Computed values

MS2 predicts that GeSi (space group P-6m2, no. 187) (-0.5% biaxial strain in the (10-10) plane) has a strain energy per atom of 0.731 meV per atom and a mean biaxial stress (tension positive) of -1.029 GPa. MACE-MPA-0 (machine-learned potential) gives B2 AlCo (space group Pm-3m, no. 221) (-1% uniaxial strain along [111]) a strain energy per atom of 1.258 meV per atom and a σ (uniaxial, tension positive) of -3.534 GPa. DFT-r2SCAN gives Al6MoO12 (space group R-3) (+1.12% shear strain between [11-20] and [1-100]) a strain energy per atom of 0.473 meV per atom and a shear stress σ<sub>s</sub> of 1.504 GPa. EAM (force field) gives D022 Al<sub>3</sub>Mo (+0.8% uniaxial strain along [110]) (remark: doubtful: it relaxed to a cell whose proportions differ from the given one's by over 8%) a strain energy per atom of 0.186 meV per atom and a σ (uniaxial, tension positive) of 0.421 GPa. PET-MAD-S 1.6 (machine-learned potential) gives Al<sub>2</sub>Ga<sub>2</sub>GeO<sub>8</sub> (space group C2/m, no. 12) (+1% uniaxial strain along [010], other dimensions held) a strain energy per atom of 1.214 meV per atom and a σ (uniaxial, tension positive) of 3.796 GPa. DFT-PBE gives S<sub>4</sub>SnTi (space group Imma, no. 74) (-1.5% biaxial strain in the (001) plane) a strain energy per atom of 2.633 meV per atom and a mean biaxial stress (tension positive) of -1.191 GPa. optB88-vdW predicts that N<sub>2</sub>NbZr (space group I4<sub>1</sub>/amd, no. 141) (+3% biaxial strain in the (001) plane) (remark: doubtful: it includes the strain energy of another functional's geometry) has a strain energy per atom of -2.414 meV per atom. GFN1-xTB (tight binding) predicts that CoNiSi<sub>4</sub> (space group R-3m, no. 166) (+1% biaxial strain in the (10-10) plane) has a strain energy per atom of 1.224 meV per atom and a mean biaxial stress (tension positive) of 1.381 GPa.